GGA-PBE predicts that a Pb-for-In substitution in wurtzite InSb (space group #186) (Pb doping level: 12.5%) has a cell length a of 4.726 Å, a lattice constant c of 7.723 Å, an average distance from the dopant site to its 4 nearest neighbors of 3.014 Å and a relative change in mean atomic volume of 2.304 %. PBE+D3(BJ) gives Nb2Se3Te (space group #156) a cell length a of 3.472 Å and a lattice constant c of 12.46 Å. DFT-LDA gives Si2GeN4 (space group #11) a cell length a of 7.701 Å, a unit-cell parameter b of 2.950 Å, a lattice constant c of 7.732 Å, a mass density of 4.021 g/cm3, a mean nearest-neighbour (NN) spacing of 1.740 Å and an interaxial angle β in the conventional cell of 119.6 °. GGA-PBEsol gives Sn (space group #194) a cell length a of 4.618 Å and a lattice constant c of 15.12 Å. GGA-PBE predicts that chalcopyrite CuInSe2 has a cell length a of 5.869 Å, a lattice constant c of 11.81 Å, a mass density of 5.492 g/cm3, a mean nearest-neighbour (NN) spacing of 2.498 Å and a shortest interatomic distance of 2.444 Å. In the lab, it shows a = 5.77 Å (chalcopyrite, X-ray diffraction) and a density of 5.77 g/cm³ (chalcopyrite). GGA-PBE predicts that Hf on a lattice site in fcc Ti (1 of 27 replaced) has a cell length a of 4.124 Å, an average distance from the dopant site to its 12 nearest neighbors of 2.951 Å and a relative change in mean atomic volume of 1.145 %. r²SCAN gives a Li-for-Zn substitution in BaZnSbF (space group #129) (1 of 8 replaced) a cell length a of 4.449 Å, a lattice constant c of 9.774 Å, an average distance from the dopant site to its 4 nearest neighbors of 2.783 Å and a relative change in mean atomic volume of 0.246 %. rev-vdW-DF2 gives PbSi4C4Sn (space group #160) a cell length a of 3.128 Å, a lattice constant c of 50.23 Å, a mass density of 5.692 g/cm3, a mean nearest-neighbour (NN) spacing of 2.031 Å and a mean interlayer spacing ⟨d⟩ of 16.74 Å.